GGA-PBEsol predicts that alpha-quartz-type GaAsO4 [P3121] (-1.6% uniaxial strain along [11-20]) has a conduction-band effective mass of 0.42 m0.
LDA gives a sheet of TlF a conduction-band effective mass of 0.34 m0.
When GaZnInO4 (amorphous) at ambient pressure is measured, the electron mass is 0.34 m_e. mBJ gives GaZnInO4 [R3m] (at 7.5 GPa) a conduction-band effective mass of 0.34 m0.
GGA-PBE gives monoclinic GeSiN2O [Cm, monoclinic] (-1% uniaxial strain along [100]) a conduction-band effective mass of 0.45 m0.
r²SCAN gives rhombohedral AlLuGa2O6 [R3, rhombohedral] (-1% uniaxial strain along [0001]) a conduction-band effective mass of 0.32 m0.
GGA-PBE gives SnGe2SiO8 [Pmmm] (-2% uniaxial strain along [010]) a conduction-band effective mass of 0.23 m0.
GGA-PBEsol gives a sheet of ordered MoS1.5Se0.5 (+1% biaxial strain in its plane) a conduction-band effective mass of 0.46 m0.
GGA-PBEsol gives orthorhombic Li2Ge2O5 [Ccc2, orthorhombic] (on the lattice of Li2Si2O5) a conduction-band effective mass of 0.50 m0.